Simulation summary

Calculations on splitting of RuO(CH3)F3* into co-products RuOF3* and CH3* on the (0001) face of ruthenium with rev-vdW-DF2 (remark: this method puts whole depositions too far uphill) yield an energy change of the surface reaction, each species adsorbed on its own of -0.49 eV.